Calculated properties

a-SiO2 (4.1 F/nm²), C atom (bonded to 3 H and O; one of 4 alike) of intact adsorbed Hf(OMe)4, coverage 0.69 per nm²; HSE06 ΔSCF on r2SCAN+rVV10 geometries (remark: its lab check passed, but had no case like this; one small patch, and a learned potential made the glass; the surface is metastable, as it has a lower form; at best metastable, as a reacted form is lower); core-level C 1s binding energy (from the vacuum level of the adsorbate-free surface, calibrated to one measured line): 292.39 eV
bare monoclinic HfO2(001), ordered monolayer of the thiol C6HF5S (R-SH → RS* + H*, R = pentafluorophenyl, H* on a surface anion); r2SCAN+rVV10 on rev-vdW-DF2 geometries (remark: not checked against measurements; the surface may rebuild to a lower form; a small difference, which magnifies errors; at one density or more, includes a rearrangement of the surface; at one density or more, the reference surface relaxed to a lower form); reaction energy per added molecule (on going from 1.90 to 2.53 per nm², negative if favourable): -2.1 eV
the reaction SiH(CH3)3* → Si(CH3)3* + H* on Mo(110) precovered with 2.3 (Cp) per nm², 1.75 nm² cell; harmonic transition-state theory on RPBE//rev-vdW-DF2 (remark: an adsorbed state may be short-lived; may be too fast, as any rise to the separated fragments isn't counted; the reactant is unbound in this method, so this means little); log10 of the forward rate constant in s⁻¹ (200 °C): 9.0; log10 of the forward rate constant in s⁻¹ (300 °C): 9.5; log10 of the forward rate constant in s⁻¹ (400 °C): 9.8